Task: estimate the HSE06 result for substitutional nitrogen (N_O) near the interface in an amorphous Al2O3-on-InGa3Zn2O8 stack, both layers amorphous (a-InGa3Zn2O8 side, 1.1 Å from interface 1, local coordination 2 Ga + 1 In) (remark: one site in one model; shallow levels aren't counted; includes a wider rearrangement of the stack; a more oxidized form may be more stable; its depth differs with its charge).
Answer: equilibrium trap charge state with EF at Ev of a-InGa3Zn2O8 5 e and most stable charge state when EF lies at the CBM of a-InGa3Zn2O8 -1 e